Computed values

| crystal | space group | case | functional | remark | result |
|---|---|---|---|---|---|
| interstitial H near the interface of HfSiO4 on Si(001) | - | 7.9 Å into the Si from interface 2, the lower (001) face of Si against HfSiO4, bonded to 2 Si at charge +1, bonded to 1 Si at charge -1 | HSE06 | one site in one model | net spin polarization N↑ − N↓ in charge state -1 0.00 μB; shortest bond length of the H atom, to Si, charge state -1 1.701 angstrom; atomic charge of H in the intrinsic atomic orbital basis, charge state -1 -0.24 e |
| *CH2CH → *C2H2 + *H on Ni2Al3(10-11) (Al-terminated) | - | - | RPBE//rev-vdW-DF2 | not checked against measurements | reaction energy with each species adsorbed separately -0.31 eV |
| amorphous In-Ga-Zn oxide (In:Ga:Zn = 2:3:1) | - | O atom (neighbours Zn at 1.98 Å (which has 5 O), In at 2.14 Å (6 O), In at 2.22 Å (4 O), In at 2.35 Å (6 O); 3.53 Å from the defect) at an O vacancy (charge 0; the missing O was bonded to 1 In, 1 Ga and 1 Zn; nearest metals In at 1.8 Å, Ga at 2.0 Å, Zn at 2.2 Å, In at 3.3 Å and In at 3.5 Å), 1 eV broadening, energy scale calibrated to ZnO's measured peak | r2SCAN with a full core hole | not checked against measurements; a learned potential made the glass; includes a lasting rearrangement of the glass | O K-edge XAS peak cross-section (1st of 2 peaks) 1.18 Mb; O K-edge XAS peak cross-section (peak 2 of 2) 0.67 Mb |
| GaAs | - | Ni dopant on a Ga site (Ni_Ga), lowest-energy configuration for each charge state | DD-r2SCAN | - | isotropic elastic dipole in charge state 0 (positive for lattice expansion) -3.0 eV |
| bare θ-TaN(0001), Ta termination | - | ordered monolayer of the carboxylic acid C5H10O2 (R-COOH → RCOO* + ½ H2, R = butyl), molecular coverage 5.38 nm⁻², 2 per periodic cell | r2SCAN+rVV10 on rev-vdW-DF2 geometries | not checked against measurements | Φ_bare 5.24 eV |
| amorphous InGaZnO4 surface model (OH coverage = 6.9 nm⁻²) | - | loss peak (mostly the O-H stretch of OH bonded to Ga and In) in the infrared difference spectrum (after less before, reacting groups only, field normal to the surface, 20 cm-1 line width) of the step O-H* + O-HfCl3* → (O)2HfCl2* + HCl (earlier: HfCl4 binds at O-H and loses Cl as HCl), A_cell = 1.2 nm² | r2SCAN+rVV10 | such values missed their lab check in r2SCAN+rVV10; one small patch, and a learned potential made the glass; the product may have lower forms | ν̃_harm 3781 1/cm |
| reaction Pt(MeCp)(CH3)3(g) + 3/4 HCHO(g) → Pt(s) + cyclo[C(CH2)CHCHCHCH](g) + 3/2 C2H2(g) + 3/4 CO(g) + 17/4 H2(g) | - | - | RPBE//rev-vdW-DF2 | this method missed its lab check, putting depositions too far uphill | ΔE_elec of reaction 4.76 eV; Δ_rG at 200 °C, p_i = 1 bar for every gas 0.29 eV; Δ_rG at 300 °C, p_i = 1 bar for every gas -0.44 eV; Δ_rG at 400 °C, p_i = 1 bar for every gas -1.18 eV |
| cyclo[CCHCHCHCH] adsorbed on Si-terminated IrSi(011) (axes b < a < c) precovered with 15.3 Si per nm² | - | lateral cell area: 1.57 nm² | r2SCAN+rVV10//rev-vdW-DF2 | the same calculation in rev-vdW-DF2 missed its lab check on clean surfaces; the surface itself rearranges; an adsorbed state may be short-lived; the layer is metastable | ΔE_f [CH4(g)/H2(g) reference] 5.83 eV; change in E_ads with respect to the pristine surface (positive = less strongly bound) -0.19 eV |
| pristine AlN (10-10) facet | - | surface Al atom (bonded to 3 N, and to O of the adsorbate; level with the adsorbate-free surface's top heavy atom; Al-N 1.83 to 1.94 Å, Al-adsorbate O 1.90 Å) beside intact adsorbed CoCp(CO)2, adsorbate coverage of 1.08 per nm² | r2SCAN ΔSCF on r2SCAN+rVV10 geometries | its lab check passed, but had no case like this | Al 2p3/2 relative binding energy (substrate line set to zero) 1.35 eV; initial-state Al 2p3/2 chemical shift referenced to the substrate signal 1.24 eV; final-state contribution to the Al 2p3/2 core-level shift relative to the substrate peak 0.11 eV |
| monoclinic ZrO2 | P21/c | Al on Zr's site next to Cl on O's site, charge -1, spin 1/2, on the O site with 3 Zr at a mean 2.09 Å, about C1 symmetry, nucleus: Al with 5 O at 1.82 to 2.03 Å and 1 Cl at 2.33 Å, part of the defect, 4.64 Å from the atom with the most spin | HSE06 | the isotropic part lacks core polarization | principal ²⁷Al hyperfine coupling of smallest magnitude -0.14 MHz; principal ²⁷Al hyperfine coupling of second-largest magnitude -0.33 MHz; principal ²⁷Al hyperfine coupling of largest magnitude -0.41 MHz |
| Mo(CH2CHCHCH2)3* → Mo(CH2CHCHCH2)2(CH2CHCCH2)* + H* on Mo(110) precovered with 9.1 NH/nm² | - | lateral cell area: 1.75 nm² | harmonic transition-state theory on optB88-vdW//rev-vdW-DF2 | the same calculation in rev-vdW-DF2 missed its lab check on clean surfaces' barriers; an adsorbed state may be short-lived; the layer has a lower arrangement that the search missed; may be too fast, as any rise to the separated fragments isn't counted | log10 of the rate constant of the forward reaction in s⁻¹ at 200 °C 7.6; log10 of the rate constant of the forward reaction in s⁻¹ at 300 °C 8.6; log10 of the rate constant of the forward reaction in s⁻¹ at 400 °C 9.3 |
| interstitial C in the subsurface of Ni/Si-terminated NiSi(010) | - | lattice setting b < a < c, 1.7 × 10¹⁴ C atoms/cm², most stable site at depth ≤ 2.15 Å | rev-vdW-DF2 | a host atom moved far off its site | h_C above the clean-surface top atomic plane -0.24 angstrom; nearest-neighbor C–Si distance 1.85 angstrom; nearest-neighbor C–Ni distance 1.95 angstrom; atoms-in-molecules (AIM) charge of carbon -1.30 e |
| gaseous GaCl2Br | - | name: bromodichlorogallium | binary-encounter-Bethe (BEB) theory on Hartree-Fock orbitals with an ωB97M-V threshold | this method missed its lab check | maximum total electron ionization cross section σ_max 12.1 Å² |
| pristine MgO(100) | - | gain peak (mostly the antisymmetric deformation of CH3 bonded to N) in the infrared difference spectrum (after less before, reacting groups only, field normal to the surface, 20 cm-1 line width) of the step SiMe3(NMe2) → SiMe3* + NMe2*, A_cell = 1.4 nm² | r2SCAN+rVV10 | such values missed their lab check in r2SCAN+rVV10; the product may have lower forms | ν̃_harm 1503 1/cm |
| monolayer MoS2, with one top S in 16 missing | - | reaction WF6 → WF5* + F* (dissociative adsorption), lateral cell area of 1.40 nm² | r2SCAN+rVV10 | - | length of the newly formed W-S bond in the product 2.61 angstrom; length of the newly formed F-Mo bond in the product 2.13 angstrom |
| hydroxylated hexagonal La2O3(0001) with a surface OH concentration of 10.0 × 10¹⁴ cm⁻² | - | reaction OH* + MeOH → OMe* + H2O (surface group's replacement), lateral cell area of 1.20 nm² | r2SCAN+rVV10 | not checked against measurements | reactant adsorption energy (negative if bound) -1.08 eV; energy of reaction between isolated reactants and isolated products -0.09 eV; reaction energy ΔE, separated reactants → adsorbed products (before desorption) -0.53 eV; desorption energy E_des (gaseous product) 0.43 eV |
| hydroxylated monoclinic HfO2(-111), with 2.3 terminal OH and 2.3 bridging OH per nm² | - | band of the bend of OH bonded to two Hf (mixed with the symmetric Hf-O stretch of OH bonded to two Hf; the 6th highest in wavenumber of 6 such; one mode per cell) at the reacting site after the step O-H* + TaCl5 → O-TaCl4* + HCl, 1.3 nm² cell | rev-vdW-DF2 | not checked against measurements; the product may have lower forms; less sure, as it couples to atoms that were held | IR intensity per cell from the dynamic dipole normal to the surface 0.5 km/mol |
| interstitial O in amorphous In-Ga-Zn oxide (In:Ga:Zn = 5:1:6) | - | at a site where it rests at charge 0 as a peroxide ion, with O bonded to Zn at 1.97 Å, Zn at 1.99 Å, and O bonded to In at 2.15 Å, In at 2.24 Å | r2SCAN | a learned potential made the glass; not checked against measurements, and a related check on crystals missed; the RPA puts such levels lower in energy; one site in one model; includes a lasting rearrangement of the glass | transition level ε(0/2-) measured down from the CBM 0.47 eV |
| reaction Ru(C6H6)(chd)* → Ru(cyclo[CCHCHCHCHCH])(chd)* + H* on Al/Ru-terminated RuAl(110) | - | chd: 1,3-cyclohexadiene | r2SCAN+rVV10//rev-vdW-DF2 | the same calculation in rev-vdW-DF2 missed its lab check; the slab's lower magnetic state isn't used | activation energy (E_a) relative to the adsorbed reactant state 0.20 eV; E_a,app (from the gas-phase reactant) -1.07 eV |
| combined attack of HF and H3O⁺ on an Y(OH)F(H2O)-OY(OH)2(H2O) cluster representing Y2O3 with Y–O bond rupture in aqueous medium | - | 3 extra explicit H2O, [preassociated etchant] = 1 M, via initial coordination of the entering group to the metal | LC-ωPBE-D3(BJ)/SMD//B3LYP-D4 | this method missed its lab check; includes the metal's uptake of water; the metal may hold too few waters; forms with a further bridge, which can be much lower, were left out | ΔG(separated reactants → reactant complex) at 25 °C -194.9 kJ mol⁻¹; ΔG of the product complex vs. separated reactants (25 °C) -192.6 kJ mol⁻¹ |
| N_O defect in a-Ga-Zn-O (Ga/Zn = 2/1) | - | - | r2SCAN | a learned potential made the glass; not checked against measurements, and a related check on crystals missed; a single hole may be bound too weakly | spread (1σ) of the +1/0 defect transition level over sites 0.29 eV; spread (1σ) of the 0/-1 defect transition level over sites 0.35 eV; SD over sites of the (+1/0) CTL above the VBM 0.30 eV; SD over sites of the (0/-1) CTL above the VBM 0.45 eV |
| the aqueous cleavage of the Ge-O bond of Ge(GeH3)2(OH)-OGeH3 (a cluster model of germanium's native oxide) by acid hydrolysis with H3O⁺ | - | 3 further explicit waters, etchant at 1 mol/L, associative path | PBE0-D3(BJ)/SMD//B3LYP-D4 | this method missed its lab check; the change with temperature is unreliable | log10 of the Eyring rate constant per bond (s⁻¹) at 80 °C and 1 M etchant 6.2; log10 of the Eyring rate constant per bond (s⁻¹) at 160 °C and 1 M etchant 5.6 |
| a single Cr adatom at a close-packed step of Ag(100) | - | - | r2SCAN+rVV10 | this method missed its lab check on metal adatoms | E_ad at the lower side of the step edge (isolated-atom reference, negative = stable) -2.470 eV |
| gaseous AsO2H | - | name: hydridodioxoarsenic | binary-encounter-Bethe (BEB) theory on G0W0 levels//ωB97X-D3(BJ) | not checked against measurements | total ionization cross section at an incident electron energy of 100 eV 6.70 Å²; total ionization cross section at an incident electron energy of 200 eV 5.57 Å²; total ionization cross section at an incident electron energy of 500 eV 3.40 Å²; total ionization cross section at an incident electron energy of 1000 eV 2.09 Å² |
| inward migration of nitrogen at the Al/Ir-terminated (110) surface of IrAl | - | θ_N = 5.9 nm⁻² (3 atoms/cell), least-bound adatom, IS: lowest on-surface minimum, FS: lowest subsurface minimum at depth ≤ 2.15 Å, rest of the adlayer still adsorbed | r2SCAN+rVV10 on rescaled rev-vdW-DF2 geometries | not checked against measurements; the layer reconstructs the surface, and other reconstructions may be lower; metastable, as a structure with two adatoms bonded lies lower; a lower route may have been missed; the saddle leads to a state with another adatom moved | E_a (overall, without ZPE) 2.21 eV |
| the aqueous oxidation of the Si-H bond of SiH(GeH3)(OH)-H (a cluster model of SiGe) by HO2⁻ | - | 3 further explicit waters, etchant at 1 mol/L, multistep oxidation | ωB97M-V/SMD//B3LYP-D4 | this method missed its lab check | E_elec(RC) rel. to isolated reactants -66.3 kJ mol⁻¹; electronic energy of the first transition state (Si-O bond formation) relative to the separated reactants -39.9 kJ mol⁻¹; ΔE_elec of the intermediate (adduct) vs. separated reactants -67.3 kJ mol⁻¹; electronic energy of the product complex relative to the isolated reactants -515.3 kJ mol⁻¹ |
| ordered Hf0.5Zr0.5O2 | Pc, No. 7 | Y–Y defect pair (Y_Zr–Y_Zr), polar orthorhombic phase, Hf and Zr in alternate (001) planes, charge -1, spin 1/2, about C1 symmetry, nucleus: Y with 7 O at 2.16 to 2.35 Å, part of the defect, 4.43 Å from the atom with the most spin | PBEsol on HSE06 geometries | this charge is never the stable one; the isotropic part lacks core polarization | ⁸⁹Y isotropic hyperfine coupling constant -0.66 MHz; anisotropic ⁸⁹Y hyperfine parameter b (A∥ = a + 2b) -0.18 MHz |
| Ga vacancy (V_Ga) near the heterojunction of pseudomorphic Al0.5Ga0.5N with GaN(0001) | - | Al0.5Ga0.5N side of interface 2, which is the N-polar (000-1) face of GaN, 6.0 Å in, 4 N nearest neighbours | HSE06 | one site in one model; the defect moves or rebonds away from this site; a broken-symmetry spin state; this method missed its lab check | defect effective U parameter centered on charge state +1 0.30 eV |
| ferroelectric o-phase (Pca21) ZrO2 (001) layer between two grounded B-terminated TiB2 (0001) contacts | - | 8 cation layers thick, AlB2-type TiB2 strained to match the film, abrupt interfaces, single domain, polarization referenced to cubic fluorite | RPBE on r2SCAN+rVV10 geometries | not checked against measurements | out-of-plane electric field in the film (negative when opposite to the polarization) 3.7 MV/cm |
| reaction Ru(Me-amd)2(CO)2* → Ru(CH3NC(CH3)NCH2)(Me-amd)(CO)2* + H* on Ru(0001) precovered with 5.7 CO per nm² | - | 1.59 nm² cell, Me-amd: N,N'-dimethylacetamidinate | harmonic transition-state theory on r2SCAN+rVV10//rev-vdW-DF2 | the same calculation in rev-vdW-DF2 missed its lab check on clean surfaces' barriers; may be too fast, as any rise to the separated fragments isn't counted | log10 of the rate constant of the forward reaction in s⁻¹ at 200 °C 7.4; log10 of the rate constant of the forward reaction in s⁻¹ at 300 °C 8.4; log10 of the rate constant of the forward reaction in s⁻¹ at 400 °C 9.1; log10 of the reactive uptake coefficient at 300 °C, excluding site blocking by the layer 0.0 |
| RhAl | Pm-3m | Br migration by the interstitial mechanism | r2SCAN + harmonic transition-state theory | not checked against measurements; the small cell strains the interstitial, raising its energy; the small cell strains the saddle, raising its energy; most of the impurity would be trapped at vacancies, so a measured diffusivity would be lower | base-10 logarithm of the diffusivity D (m²/s) at 100 °C -16.6; base-10 logarithm of the diffusivity D (m²/s) at 400 °C -12.4; base-10 logarithm of the diffusivity D (m²/s) at 800 °C -10.5; diffusion activation energy Q (from the slope of the Arrhenius plot at 400 °C) 0.70 eV; log₁₀ of the diffusivity prefactor in m²/s at 400 °C -7.2 |
| non-crystalline In-Ga oxide of metal composition In:Ga = 3:1 | - | O atom (bonded to 2 In and 2 Ga; 2.59 Å from the defect) at an O vacancy holding two H (charge +2; as one H on metal and a hydroxyl; the missing O was bonded to 3 In and 1 Ga; nearest metals In at 2.1 Å, Ga at 2.2 Å, In at 2.2 Å, In at 2.5 Å and In at 3.4 Å) | r2SCAN | not checked against measurements; a learned potential made the glass; without the cell's charged background, about 0.2 eV higher per unit of positive charge; with the core hole its sign may differ | initial-state O 1s binding energy relative to the average for oxygen in the defect-free film 0.47 eV; initial-state O 1s core-level shift (CLS) from the same atom's binding energy in the pristine structure 0.55 eV |